{"formula": "Co₂NiRh₂CuAl₆", "sg": "Pmm2, #25", "xc": "MACE-MPA-0 (machine-learned potential)", "shear modulus (Hill average) [GPa]": 79.49, "Young's modulus (Hill average) [GPa]": 207.9}
{"formula": "NiPdGeSi", "sg": "Pmn2₁, #31", "xc": "SevenNet-0 (machine-learned potential)", "remark": "doubtful: it relaxed to a cell whose proportions differ from the given one's by over 8%", "shear modulus (Hill average) [GPa]": 29.45, "Young's modulus (Hill average) [GPa]": 82.54, "Poisson's ratio (Hill average)": 0.402, "longitudinal speed of sound in a polycrystal [km/s]": 4.813, "transverse speed of sound in a polycrystal [km/s]": 1.952, "elastic Debye temperature [K]": 271.2}
{"formula": "InNaO", "sg": "P4/mmm, #123", "xc": "SevenNet-0 (machine-learned potential)", "shear modulus (Hill average) [GPa]": 25.89, "Young's modulus (Hill average) [GPa]": 64.71, "elastic constant C11 [GPa]": 59.67, "elastic constant C12 [GPa]": 26.86, "elastic constant C13 [GPa]": 16.65, "elastic constant C33 [GPa]": 180.1}
{"formula": "Sr₂ZrPbO₆", "sg": "P4/mmm, #123", "xc": "MACE-MPA-0 (machine-learned potential)", "shear modulus (Hill average) [GPa]": 69.55, "Young's modulus (Hill average) [GPa]": 177.3, "elastic constant C11 [GPa]": 220.3, "elastic constant C12 [GPa]": 105.0, "elastic constant C13 [GPa]": 67.55, "elastic constant C33 [GPa]": 258.5}
{"formula": "Ga₃PAs₂", "sg": "I-4m2, #119", "case": "keeping the In₃PAs₂ lattice", "xc": "GFN1-xTB (tight binding)", "shear modulus (Hill average) [GPa]": 24.11, "Young's modulus (Hill average) [GPa]": 55.62, "elastic constant C11 [GPa]": 60.91, "elastic constant C12 [GPa]": 6.75, "elastic constant C13 [GPa]": 12.66, "elastic constant C33 [GPa]": 54.85}
{"formula": "CdFeSeTe", "sg": "R3m", "xc": "PET-OMat-S (machine-learned potential)", "remark": "not the ground state", "shear modulus (Hill average) [GPa]": 13.40, "Young's modulus (Hill average) [GPa]": 36.29, "elastic constant C11 [GPa]": 59.30, "elastic constant C12 [GPa]": 31.97, "elastic constant C13 [GPa]": 29.09, "elastic constant C33 [GPa]": 74.34}
{"formula": "zinc-blende AlP", "sg": "F-43m, #216", "xc": "PBE+D3(BJ)", "shear modulus (Hill average) [GPa]": 47.32, "Young's modulus (Hill average) [GPa]": 120.5, "elastic constant C11 [GPa]": 130.8, "elastic constant C12 [GPa]": 67.80, "elastic constant C44 [GPa]": 62.20}
{"formula": "MgSnN₂", "sg": "P3m1, #156", "xc": "PET-OMat-S (machine-learned potential)", "shear modulus (Hill average) [GPa]": 59.48, "Young's modulus (Hill average) [GPa]": 151.4, "elastic constant C11 [GPa]": 207.8, "elastic constant C12 [GPa]": 81.37, "elastic constant C13 [GPa]": 57.63, "elastic constant C33 [GPa]": 194.0}
{"formula": "BiSbSeTe₂", "sg": "R3m, #160", "xc": "PBE+D3", "shear modulus (Hill average) [GPa]": 17.27, "Young's modulus (Hill average) [GPa]": 42.29, "elastic constant C11 [GPa]": 77.84, "elastic constant C12 [GPa]": 18.64, "elastic constant C13 [GPa]": 14.84, "elastic constant C33 [GPa]": 21.90}
{"formula": "anatase TiO₂", "sg": "I4₁/amd, #141", "xc": "Buckingham (force field)", "shear modulus (Hill average) [GPa]": 58.64, "Young's modulus (Hill average) [GPa]": 158.4, "energy relative to the C2/m structure [meV/atom]": -53.23, "measured": "TiO2 (rutile, P42/mnm): Young's modulus 283 GPa (ceramic); TiO2 (tetragonal): shear modulus 113 GPa (293 K, polycrystal average from single-crystal data)"}
{"formula": "FeCo₃", "sg": "Pm-3m, #221", "xc": "EAM (force field)", "shear modulus (Hill average) [GPa]": 50.41, "Young's modulus (Hill average) [GPa]": 136.9, "elastic constant C11 [GPa]": 184.7, "elastic constant C12 [GPa]": 149.0, "elastic constant C44 [GPa]": 97.75, "Poisson's ratio (Hill average)": 0.358}
{"formula": "CdZn₅SeTe₅", "sg": "P3m1, #156", "xc": "SevenNet-l3i5 (machine-learned potential)", "shear modulus (Hill average) [GPa]": 17.03, "Young's modulus (Hill average) [GPa]": 45.06, "elastic constant C11 [GPa]": 64.60, "elastic constant C12 [GPa]": 34.13, "elastic constant C13 [GPa]": 25.60, "elastic constant C33 [GPa]": 82.99}